We ran r2SCAN on S replacing Br (SBr) in Sn2RbAsBr2 in P-6m2, #187 (1 out of 8) (remark: doubtful: the moment doesn't fit the electron count, so bands are partly filled on this k-mesh) and found that its net spin moment of the cell is 0.557 μB and its largest spin moment on one atom is 0.058 μB.

When a Cl atom occupying a Te lattice site (site 4 of 4) in ordered In$_{0.25}$Ga$_{0.75}$Te in P3m1, #156 (under +2% of biaxial strain in the (0001) plane, 6.25% Cl) is calculated with PBE+D3(BJ) (remark: doubtful), the net spin moment of the cell is 0.100 μB and the largest spin moment on one atom is 0.007 μB.

We ran PBE on a neutral Ga vacancy (6-fold site) in GaAlO3 in Cm (30-atom cell) and found that its net spin moment of the cell is 3 μB and its largest spin moment on one atom is 0.421 μB.

When a neutral Ge vacancy in Mg2GeO4 in Fd-3m (28-atom cell) is calculated with PBEsol, the net spin moment of the cell is 3.999 μB.